DFT results

| Crystal | System | Theory | Remark | Result |
|---|---|---|---|---|
| Si-O cleavage by aqueous HO2⁻ (O-O bond preserved) in a Si(OSiH3)2F-OSiH3 cluster representing SiO2 | associative pathway, 3 additional explicit waters, etchant concentration 1 mol/L | r2SCAN-D4/SMD//B3LYP-D4 | this method missed its lab check | G(reactant complex) − G(separated reactants) at 25 °C 20.2 kJ mol⁻¹; G_rel of the 1st TS (forming Si–O bond, 25 °C, zero at separated reactants) 27.1 kJ mol⁻¹; Gibbs free energy change for forming the intermediate adduct from the separated reactants at 25 °C -18.2 kJ mol⁻¹; free energy of the second transition state (Si–O bond breaking and hydrogen transfer) with respect to the isolated reactants at 25 °C 43.5 kJ mol⁻¹; ΔG of the product complex vs. separated reactants (25 °C) -10.5 kJ mol⁻¹ |
| the aqueous cleavage of the Si-Ge bond of Si(GeH3)(OH)2-GeH3 (a cluster model of SiGe) by HF with H3O⁺ | 3 further explicit waters, etchant at 1 mol/L, its parts already together, associative path | ωB97M-V/SMD//B3LYP-D4 | this method missed its lab check | G(reactant complex) − G(separated reactants) at 25 °C 17.6 kJ mol⁻¹; Gibbs energy of activation for TS1 measured from the separated reactants (Si-F formation and H transfer, 25 °C) 65.6 kJ mol⁻¹; relative free energy ΔG of the adduct IM1 at 25 °C (separated reactants taken as zero) 60.4 kJ mol⁻¹; ΔG of TS2 vs. separated reactants (Si–Ge cleavage, 25 °C) 69.8 kJ mol⁻¹; free energy of intermediate 2, with the bond cleaved and a new group on the centre, relative to the isolated reactants at 25 °C 58.6 kJ mol⁻¹; ΔG of the product complex vs. separated reactants (25 °C) -98.3 kJ mol⁻¹ |
| breaking of the Al-O bond in a cluster model of Al2O3, Al(OH)2(H2O)-OAl(OH)2(H2O), on reaction with H3PO4 in the aqueous phase | plus 3 explicit H2O, etchant conc. 1 M, route beginning with attachment of the incoming group to the metal | LC-ωPBE-D3(BJ)/SMD//B3LYP-D4 | this method missed its lab check; includes the metal's uptake of water; the metal may hold too few waters; forms with a further bridge, which can be much lower, were left out | G(reactant complex) − G(separated reactants) at 25 °C -14.7 kJ mol⁻¹; G_rel of the 1st TS (forming Al–O bond, 25 °C, zero at separated reactants) 6.8 kJ mol⁻¹; Gibbs free energy of the intermediate (bond intact, new non-water ligand on the metal) relative to the separated reactants at 25 °C -60.4 kJ mol⁻¹; ΔG of TS2 vs. separated reactants (Al–O cleavage, 25 °C) -9.6 kJ mol⁻¹; ΔG of the product complex vs. separated reactants (25 °C) -38.2 kJ mol⁻¹ |
| cleavage of the Si–C bond in Si(OH)3-C(SiH3)3 (model cluster for SiC or SiCO) by aqueous HF2⁻ | associative pathway, 3 additional explicit waters, etchant concentration 1 mol/L | LC-ωPBE-D3(BJ)/SMD//B3LYP-D4 | this method missed its lab check | G(reactant complex) − G(separated reactants) at 25 °C 10.8 kJ mol⁻¹; G_rel of the 1st TS (forming Si–F bond, 25 °C, zero at separated reactants) 60.8 kJ mol⁻¹; relative free energy ΔG of the adduct IM1 at 25 °C (separated reactants taken as zero) 38.7 kJ mol⁻¹; Gibbs energy of the second transition state relative to the separated reactants (Si-C breaks, 25 °C) 102.0 kJ/mol; free energy of intermediate 2, with the bond cleaved and a new group on the centre, relative to the isolated reactants at 25 °C 74.3 kJ mol⁻¹; ΔG of the product complex vs. separated reactants (25 °C) -64.1 kJ mol⁻¹ |
| the aqueous oxidation of the Si-Si bond of SiH2(OH)-Si(SiH3)(GeH3)2 (a cluster model of SiGe) by H2O2 | 3 further explicit waters, etchant at 1 mol/L, multistep oxidation | PBE0-D3(BJ)/SMD//B3LYP-D4 | this method missed its lab check | G(reactant complex) − G(separated reactants) at 25 °C 20.9 kJ mol⁻¹; relative free energy ΔG of the adduct IM1 at 25 °C (separated reactants taken as zero) 72.9 kJ mol⁻¹; relative Gibbs energy of the adduct INT2 (25 °C, separated reactants as zero) 43.5 kJ mol⁻¹; Gibbs energy of the third transition state relative to the separated reactants (Si-O forms, Si-Si breaks, O-O breaks and H transfer, 25 °C) 75.9 kJ/mol; ΔG of the product complex vs. separated reactants (25 °C) -459.1 kJ mol⁻¹ |
| the aqueous cleavage of the Si-Si bond of SiH2(OH)-SiH2CH3 (a cluster model of carbon-doped silicon) by HF2⁻ | 3 further explicit waters, etchant at 1 mol/L, associative path | ωB97M-V/C-PCM//B3LYP-D4 | this method missed its lab check | G(reactant complex) − G(separated reactants) at 25 °C 23.4 kJ mol⁻¹; G_rel of the 1st TS (forming Si–F bond, 25 °C, zero at separated reactants) 63.8 kJ mol⁻¹; Gibbs free energy change for forming the intermediate adduct from the separated reactants at 25 °C 36.2 kJ mol⁻¹; ΔG(TS2) vs. separated reactants (Si–Si cleavage, 2 H transfers, 25 °C) 89.1 kJ mol⁻¹; ΔG of the product complex vs. separated reactants (25 °C) -112.9 kJ mol⁻¹ |
| Sn–O hydrolysis (cluster: Sn(OH)3-OSn(OH)3, model for: SnO2, reagent and solvent: water) | hydrolysis in pure water, 4 additional explicit water molecules | r2SCAN-D4/SMD//B3LYP-D4 | this method missed its lab check; includes the metal's uptake of water; the metal may hold too few waters; forms with a further bridge, which can be much lower, were left out | G(reactant complex) − G(separated reactants) at 25 °C -88.8 kJ mol⁻¹; relative Gibbs free energy of the Sn–O cleavage TS at 25 °C (separated reactants = 0) -47.5 kJ mol⁻¹; ΔG of the product complex vs. separated reactants (25 °C) -64.1 kJ mol⁻¹ |
| Si–H bond scission by HF2⁻(aq) in the SiGe model cluster Si(GeH3)(SiH3)2–H | with 3 extra water molecules treated explicitly, 1 mol L⁻¹ etchant, direct pathway involving no adduct | LC-ωPBE-D3(BJ)/SMD//B3LYP-D4 | this method missed its lab check | G(reactant complex) − G(separated reactants) at 25 °C 31.9 kJ mol⁻¹; Gibbs energy of the activated complex minus that of the isolated reactants at 25 °C (Si–F formation and Si–H rupture with transfer of hydrogen) 82.5 kJ mol⁻¹; ΔG of the product complex vs. separated reactants (25 °C) -20.6 kJ mol⁻¹ |
| hydrolytic cleavage of the silicon–oxygen bond of the SiO2 model compound SiF3-OSiH3 facilitated by aqueous HF | associative pathway, 3 additional explicit waters, etchant concentration 1 mol/L | LC-ωPBE-D3(BJ)/SMD//B3LYP-D4 | this method missed its lab check | G(reactant complex) − G(separated reactants) at 25 °C 30.2 kJ mol⁻¹; G_rel of the 1st TS (forming Si–O bond, 25 °C, zero at separated reactants) 40.2 kJ mol⁻¹; relative free energy ΔG of the adduct IM1 at 25 °C (separated reactants taken as zero) 14.1 kJ mol⁻¹; Gibbs free energy of TS2 (2 H transfers) relative to the separated reactants at 25 °C 24.3 kJ mol⁻¹; relative Gibbs energy of the adduct INT2 (25 °C, separated reactants as zero) 14.4 kJ mol⁻¹; Gibbs free energy of the third intermediate (adduct) relative to the separated reactants at 25 °C 37.4 kJ mol⁻¹ |
| Si-N cleavage reaction in the SiN_x wet etch by aqueous H3PO4 (model cluster Si(NH2)2F-N(SiH3)2) | associative pathway, 3 additional explicit waters, etchant concentration 1 mol/L | PBE0-D3(BJ)/SMD//B3LYP-D4 | this method missed its lab check | G(reactant complex) − G(separated reactants) at 25 °C 4.0 kJ mol⁻¹; G_rel of the 1st TS (forming Si–O bond, 25 °C, zero at separated reactants) 21.5 kJ mol⁻¹; relative free energy ΔG of the adduct IM1 at 25 °C (separated reactants taken as zero) -18.2 kJ mol⁻¹; Gibbs free energy of TS2 (2 H transfers) relative to the separated reactants at 25 °C -8.1 kJ mol⁻¹; relative Gibbs energy of the adduct INT2 (25 °C, separated reactants as zero) -44.9 kJ mol⁻¹; ΔG(isolated reactants → TS3) at 25 °C with the Si-O bond forming in TS3 -35.9 kJ mol⁻¹ |
| aqueous Si–Br bond breaking by H2O with HF as promoter in SiH2(SiH3)–Br (cluster model for Si following halogen-based etching) | associative pathway, 3 additional explicit waters, etchant concentration 1 mol/L | LC-ωPBE-D3(BJ)/SMD//B3LYP-D4 | this method missed its lab check | G(reactant complex) − G(separated reactants) at 25 °C 29.4 kJ mol⁻¹; Gibbs free energy change for forming the intermediate adduct from the separated reactants at 25 °C 15.4 kJ mol⁻¹; ΔG_TS2 (Si-Br breaking + 2 H transfers, T = 25 °C, relative to the free reactants) 17.3 kJ mol⁻¹; ΔG of the product complex vs. separated reactants (25 °C) 2.7 kJ mol⁻¹ |
| the aqueous cleavage of the Sn-O bond of Sn(OH)3-OZn(OH)(H2O)2 (a cluster model of an oxide of In, Ga, Zn or Sn, such as IGZO or ITO) by H3PO4 | 3 further explicit waters, etchant at 1 mol/L, a path on which the metal first binds the new group | ωB97M-V/C-PCM//B3LYP-D4 | this method missed its lab check; includes the metal's uptake of water; the metal may hold too few waters; forms with a further bridge, which can be much lower, were left out | G(reactant complex) − G(separated reactants) at 25 °C -111.3 kJ mol⁻¹; Gibbs energy change at 25 °C from the separated reactants to the first intermediate (bond uncleaved, metal bearing a new group other than water) -144.4 kJ mol⁻¹; ΔG(IM2) relative to isolated reactants (bond unbroken, new metal-bound group other than H₂O, T = 25 °C) -102.1 kJ mol⁻¹; G(TS3, Sn-O breaking) − ΣG(isolated reactants) at 25 °C -96.0 kJ mol⁻¹; ΔG of the product complex vs. separated reactants (25 °C) -88.1 kJ mol⁻¹ |
| cleavage of the Si–O bond in the Ti silicate model cluster Si(OH)3-OTi(OH)3 by aqueous HF2⁻ | associative pathway, 3 additional explicit waters, etchant concentration 1 mol/L | ωB97M-V/C-PCM//B3LYP-D4 | this method missed its lab check; includes the metal's uptake of water; the metal may hold too few waters; forms with a further bridge, which can be much lower, were left out | G(reactant complex) − G(separated reactants) at 25 °C -7.2 kJ mol⁻¹; Gibbs energy of activation for TS1 measured from the separated reactants (Si-F formation and H transfer, 25 °C) 42.5 kJ mol⁻¹; Gibbs free energy change for forming the intermediate adduct from the separated reactants at 25 °C 13.7 kJ mol⁻¹; ΔG of TS2 vs. separated reactants (Si–O cleavage, 25 °C) 37.6 kJ mol⁻¹; ΔG of the product complex vs. separated reactants (25 °C) 4.8 kJ mol⁻¹ |
| aqueous-phase reaction of the OH⁻ anion with the cyclic silicon nitride cluster Si(NH2)2NH(SiH2NH) that breaks the Si–N bond of Si(NH2)2-NH | associative pathway, 3 additional explicit waters, etchant concentration 1 mol/L | ωB97M-V/C-PCM//B3LYP-D4 | this method missed its lab check | G(reactant complex) − G(separated reactants) at 25 °C 34.8 kJ mol⁻¹; Gibbs energy of activation for TS1 measured from the separated reactants (Si-O formation and H transfer, 25 °C) 53.0 kJ mol⁻¹; Gibbs free energy change for forming the intermediate adduct from the separated reactants at 25 °C 16.0 kJ mol⁻¹; free energy of the second transition state (Si–N bond breaking and hydrogen transfer) with respect to the isolated reactants at 25 °C 18.7 kJ mol⁻¹; ΔG of the product complex vs. separated reactants (25 °C) -80.9 kJ mol⁻¹ |
| reaction of the silicon oxynitride model cluster Si(OSiH3)2(OH)-NHSiH3 with HF and H3O⁺ in water to break the Si–N bond | associative reaction path, 1 M etchant as a preformed complex, 3 added explicit waters | PBE0-D3(BJ)/SMD//B3LYP-D4 | this method missed its lab check | G(reactant complex) − G(separated reactants) at 25 °C 15.2 kJ mol⁻¹; Gibbs energy of activation for TS1 measured from the separated reactants (Si-F formation and H transfer, 25 °C) 35.0 kJ mol⁻¹; Gibbs free energy change for forming the intermediate adduct from the separated reactants at 25 °C -8.7 kJ mol⁻¹; ΔG of TS2 vs. separated reactants (Si–N cleavage, 25 °C) 11.4 kJ mol⁻¹; ΔG of the product complex vs. separated reactants (25 °C) -54.6 kJ mol⁻¹ |
| Si-N cleavage reaction in silicon nitride wet etching by aqueous OH⁻ (model cluster Si(OH)3-NHSiH3) | associative pathway, 3 additional explicit waters, etchant concentration 1 mol/L | ωB97M-V/C-PCM//B3LYP-D4 | this method missed its lab check | G(reactant complex) − G(separated reactants) at 25 °C -13.4 kJ mol⁻¹; G_rel of the 1st TS (forming Si–O bond, 25 °C, zero at separated reactants) 33.9 kJ mol⁻¹; relative free energy ΔG of the adduct IM1 at 25 °C (separated reactants taken as zero) 4.6 kJ mol⁻¹; G_rel of the 2nd TS (H transfer, 25 °C, reference: reactants at infinite separation) 45.4 kJ mol⁻¹; relative Gibbs energy of the adduct INT2 (25 °C, separated reactants as zero) 32.8 kJ mol⁻¹; G(TS3, Si-N breaking) − ΣG(isolated reactants) at 25 °C 29.8 kJ mol⁻¹ |
| Si-Si scission by H2O(l) (Si model cluster: Si(OH)F2-SiH3) | +3 explicit H2O, pure H2O, associative | r2SCAN-D4/SMD//B3LYP-D4 | this method missed its lab check | G(reactant complex) − G(separated reactants) at 25 °C 7.4 kJ mol⁻¹; G_rel of the 1st TS (Si–O formation with 2-fold H transfer, 25 °C, separated reactants as reference) 40.1 kJ mol⁻¹; Gibbs free energy change for forming the intermediate adduct from the separated reactants at 25 °C 22.5 kJ mol⁻¹; ΔG(TS2) vs. separated reactants (Si–Si cleavage, 3 H transfers, 25 °C) 84.3 kJ mol⁻¹; ΔG of the product complex vs. separated reactants (25 °C) -106.6 kJ mol⁻¹ |
| the aqueous cleavage of the Ge-H bond of Ge(SiH3)2F-H (a cluster model of SiGe) by F⁻ | 3 further explicit waters, etchant at 1 mol/L, associative path | ωB97M-V/SMD//B3LYP-D4 | this method missed its lab check | G(reactant complex) − G(separated reactants) at 25 °C 27.1 kJ mol⁻¹; G_rel of the 1st TS (Ge–O formation with 2-fold H transfer, 25 °C, separated reactants as reference) 65.6 kJ mol⁻¹; Gibbs free energy change for forming the intermediate adduct from the separated reactants at 25 °C 38.0 kJ mol⁻¹; Gibbs energy of the second transition state relative to the separated reactants (Ge-F forms, Ge-H breaks and 2 H transfers, 25 °C) 153.4 kJ/mol; ΔG of the product complex vs. separated reactants (25 °C) 1.8 kJ mol⁻¹ |
| HF-induced splitting of GeH2(SiH3)-OH (SiGe model cluster) at its Ge–O bond with H3O⁺ as co-reactant under aqueous conditions | associative reaction path, 1 M etchant as a preformed complex, 3 added explicit waters | r2SCAN-D4/SMD//B3LYP-D4 | this method missed its lab check | G(reactant complex) − G(separated reactants) at 25 °C 14.2 kJ mol⁻¹; Gibbs free energy change for forming the intermediate adduct from the separated reactants at 25 °C 9.7 kJ mol⁻¹; ΔG of the product complex vs. separated reactants (25 °C) 5.3 kJ mol⁻¹ |
| SiH3-H + CH3CO3H reaction (Si–H oxidation, aqueous) | one-step oxidation, [etchant] = 1 M, 3 extra explicit H2O | ωB97M-V/SMD//B3LYP-D4 | this method missed its lab check | G(reactant complex) − G(separated reactants) at 25 °C 22.3 kJ mol⁻¹; Gibbs energy of the transition state relative to the separated reactants (Si-O forms, H-O forms, Si-H breaks, O-O breaks and H transfer, 25 °C) 136.9 kJ/mol; ΔG of the product complex vs. separated reactants (25 °C) -398.4 kJ mol⁻¹ |
| Ge(OH)3-OSi(OH)3 + HF + H3O⁺ reaction (aqueous, Ge-O cleavage, SiGe oxide cluster model) | associative reaction path, 1 M etchant as a preformed complex, 3 added explicit waters | LC-ωPBE-D3(BJ)/SMD//B3LYP-D4 | this method missed its lab check | G(reactant complex) − G(separated reactants) at 25 °C 27.6 kJ mol⁻¹; Gibbs energy of activation for TS1 measured from the separated reactants (Ge-F formation and H transfer, 25 °C) 37.0 kJ mol⁻¹; relative free energy ΔG of the adduct IM1 at 25 °C (separated reactants taken as zero) 24.2 kJ mol⁻¹; G_rel of the 2nd TS (H transfer, 25 °C, reference: reactants at infinite separation) 28.0 kJ mol⁻¹; relative Gibbs energy of the adduct INT2 (25 °C, separated reactants as zero) 24.5 kJ mol⁻¹; G(TS3, Ge-O breaking) − ΣG(isolated reactants) at 25 °C 31.4 kJ mol⁻¹ |
| H3PO4-induced splitting of Si(OH)3-OSi(OH)3 (SiO2 model cluster) at its Si–O bond with H3O⁺ as co-reactant under aqueous conditions | associative reaction path, 1 M etchant as a preformed complex, 3 added explicit waters | ωB97M-V/C-PCM//B3LYP-D4 | this method missed its lab check | G(reactant complex) − G(separated reactants) at 25 °C 28.3 kJ mol⁻¹; Gibbs energy of activation for TS1 measured from the separated reactants (Si-O formation and H transfer, 25 °C) 65.2 kJ mol⁻¹; Gibbs free energy change for forming the intermediate adduct from the separated reactants at 25 °C 26.2 kJ mol⁻¹; ΔG_TS2 (Si-O breaking + 2 H transfers, T = 25 °C, relative to the free reactants) 61.7 kJ mol⁻¹; ΔG of the product complex vs. separated reactants (25 °C) 28.6 kJ mol⁻¹ |
| attack of HF on Si(OH)3-OAl(OH)2(H2O) (a cluster representing aluminum silicate) that breaks the Si–O bond in water | associative pathway, 3 additional explicit waters, etchant concentration 1 mol/L | r2SCAN-D4/SMD//B3LYP-D4 | this method missed its lab check; includes the metal's uptake of water; the metal may hold too few waters; forms with a further bridge, which can be much lower, were left out | G(reactant complex) − G(separated reactants) at 25 °C -26.2 kJ mol⁻¹; G_rel of the 1st TS (Si–F formation with 2-fold H transfer, 25 °C, separated reactants as reference) 26.9 kJ mol⁻¹; relative free energy ΔG of the adduct IM1 at 25 °C (separated reactants taken as zero) 21.5 kJ mol⁻¹; relative Gibbs energy of the adduct INT2 (25 °C, separated reactants as zero) 4.1 kJ mol⁻¹; G_rel of the 3rd TS (H transfer, T = 25 °C, zero at separated reactants) 11.9 kJ mol⁻¹; Gibbs free energy of the third intermediate (adduct) relative to the separated reactants at 25 °C 12.3 kJ mol⁻¹ |
| Si-Si cleavage reaction between F⁻(aq) and the SiH(OH)2-SiH3 cluster model of silicon | associative pathway, 3 additional explicit waters, etchant concentration 1 mol/L | LC-ωPBE-D3(BJ)/SMD//B3LYP-D4 | this method missed its lab check | G(reactant complex) − G(separated reactants) at 25 °C 19.5 kJ mol⁻¹; G_rel of the 1st TS (forming Si–F bond, 25 °C, zero at separated reactants) 44.4 kJ mol⁻¹; Gibbs free energy change for forming the intermediate adduct from the separated reactants at 25 °C 36.3 kJ mol⁻¹; Gibbs free energy of TS2 (Si–Si cleavage and H transfer) relative to the separated reactants at 25 °C 68.0 kJ mol⁻¹; ΔG of the product complex vs. separated reactants (25 °C) -72.3 kJ mol⁻¹ |
| breaking of the In-N bond in a cluster model of InN, In(OH)2(H2O)-NHIn(OH)2(H2O), on reaction with H3PO4 in the aqueous phase | plus 3 explicit H2O, etchant conc. 1 M, route beginning with attachment of the incoming group to the metal | PBE0-D3(BJ)/SMD//B3LYP-D4 | this method missed its lab check; includes the metal's uptake of water; the metal may hold too few waters; forms with a further bridge, which can be much lower, were left out | G(reactant complex) − G(separated reactants) at 25 °C -77.6 kJ mol⁻¹; G_rel of the 1st TS (forming In–O bond, 25 °C, zero at separated reactants) -47.3 kJ mol⁻¹; Gibbs energy change at 25 °C from the separated reactants to the first intermediate (bond uncleaved, metal bearing a new group other than water) -90.5 kJ mol⁻¹; ΔG‡(TS2) with respect to the separated reactants for In–O bond formation at 25 °C -64.4 kJ mol⁻¹; ΔG(IM2) relative to isolated reactants (bond unbroken, new metal-bound group other than H₂O, T = 25 °C) -83.1 kJ mol⁻¹; free energy of the third transition state (In-N bond breaking with hydrogen transfer) with respect to the isolated reactants at 25 °C -17.9 kJ mol⁻¹ |
| the aqueous cleavage of the Ge-Si bond of Ge(SiH3)(OH)2-SiH3 (a cluster model of SiGe) by F⁻ | 2 further explicit waters, etchant at 1 mol/L, associative path | r2SCAN-D4/SMD//B3LYP-D4 | this method missed its lab check | G(reactant complex) − G(separated reactants) at 25 °C -0.3 kJ mol⁻¹; G_rel of the 1st TS (forming Ge–F bond, 25 °C, zero at separated reactants) 26.6 kJ mol⁻¹; relative free energy ΔG of the adduct IM1 at 25 °C (separated reactants taken as zero) 20.5 kJ mol⁻¹; ΔG of TS2 vs. separated reactants (Ge–Si cleavage, 25 °C) 103.3 kJ mol⁻¹; free energy of intermediate 2, with the bond cleaved and a new group on the centre, relative to the isolated reactants at 25 °C 96.2 kJ mol⁻¹; G_rel of the 3rd TS (H transfer, T = 25 °C, zero at separated reactants) 91.0 kJ mol⁻¹ |
| Si-Si cleavage reaction between F⁻(aq) and the Si(SiH3)2F-SiH3 cluster model of silicon | associative pathway, 3 additional explicit waters, etchant concentration 1 mol/L | DLPNO-CCSD(T)/CBS//B3LYP-D4 plus ωB97M-V/SMD solvation | this method missed its lab check | G(reactant complex) − G(separated reactants) at 25 °C 35.1 kJ mol⁻¹; relative free energy ΔG of the adduct IM1 at 25 °C (separated reactants taken as zero) 17.2 kJ mol⁻¹; free energy of intermediate 2, with the bond cleaved and a new group on the centre, relative to the isolated reactants at 25 °C 75.9 kJ mol⁻¹; Gibbs free energy change from the separate reactants to transition state 3 (forming the Si–O bond and transferring H) at 25 °C 85.5 kJ mol⁻¹; ΔG of the product complex vs. separated reactants (25 °C) -75.5 kJ mol⁻¹ |
| aqueous cleavage of the Si-O bond of Si(OH)3-OB(OH)3⁻ (a cluster model of borosilicate glass) by F⁻ | associative pathway, 3 additional explicit waters, etchant concentration 1 mol/L | PBE0-D3(BJ)/SMD//B3LYP-D4 | this method missed its lab check; continuum solvation is poor at so high a charge | G(reactant complex) − G(separated reactants) at 25 °C 18.4 kJ mol⁻¹; G_rel of the 1st TS (forming Si–F bond, 25 °C, zero at separated reactants) 67.6 kJ mol⁻¹; relative free energy ΔG of the adduct IM1 at 25 °C (separated reactants taken as zero) 62.1 kJ mol⁻¹; relative Gibbs energy of the adduct INT2 (25 °C, separated reactants as zero) 74.2 kJ mol⁻¹; G(TS3, Si-O breaking) − ΣG(isolated reactants) at 25 °C 82.4 kJ mol⁻¹; ΔG of the product complex vs. separated reactants (25 °C) 35.1 kJ mol⁻¹ |
| aqueous-phase reaction of HF and H3O⁺ with the Si cluster model SiH2(SiH3)-SiH3 that breaks the Si–Si bond | 3 extra explicit H2O, [preassociated etchant] = 1 M, direct route, no adduct | DLPNO-CCSD(T)/CBS//B3LYP-D4 plus ωB97M-V/SMD solvation | this method missed its lab check | G(reactant complex) − G(separated reactants) at 25 °C 36.7 kJ mol⁻¹; relative free energy of the TS (Si-F formation, Si-Si cleavage and 3 H transfers, separated reactants = 0, 25 °C) 150.9 kJ mol⁻¹; ΔG of the product complex vs. separated reactants (25 °C) -42.1 kJ mol⁻¹ |
| Ge-Ge bond-breaking step in germanium etching by aqueous F⁻ (cluster model GeH2(GeH3)-GeH3) | with 3 extra water molecules treated explicitly, 1 mol L⁻¹ etchant, direct pathway involving no adduct | PBE0-D3(BJ)/SMD//B3LYP-D4 | this method missed its lab check | G(reactant complex) − G(separated reactants) at 25 °C 34.4 kJ mol⁻¹; G_rel of the intermediate after bond scission and attachment of a new group to the center (25 °C, reference: separated reactants) 140.6 kJ mol⁻¹; relative Gibbs energy of TS2 (Ge-O formation and H transfer, 25 °C, separated reactants = 0) 162.3 kJ mol⁻¹; ΔG of the product complex vs. separated reactants (25 °C) 84.5 kJ mol⁻¹ |
| peracetic acid-mediated oxidation of the Ge–H bond of Ge(SiH3)3-H (a molecular model of SiGe) in water | one-step oxidation, [etchant] = 1 M, 3 extra explicit H2O | ωB97M-V/SMD//B3LYP-D4 | this method missed its lab check | G(reactant complex) − G(separated reactants) at 25 °C 24.2 kJ mol⁻¹; ΔG of the product complex vs. separated reactants (25 °C) -329.7 kJ mol⁻¹ |
| splitting of Si(OSiH3)2(CH3)–OSiH3 (a cluster mimicking low-k organosilica) at the Si–O bond by OH⁻ under aqueous conditions | associative pathway, 3 additional explicit waters, etchant concentration 1 mol/L | ωB97M-V/SMD//B3LYP-D4 | this method missed its lab check | G(reactant complex) − G(separated reactants) at 25 °C 41.9 kJ mol⁻¹; G_rel of the 1st TS (forming Si–O bond, 25 °C, zero at separated reactants) 55.7 kJ mol⁻¹; Gibbs free energy change for forming the intermediate adduct from the separated reactants at 25 °C 23.5 kJ mol⁻¹; ΔG of TS2 vs. separated reactants (Si–O cleavage, 25 °C) 38.1 kJ mol⁻¹; ΔG of the product complex vs. separated reactants (25 °C) -3.4 kJ mol⁻¹ |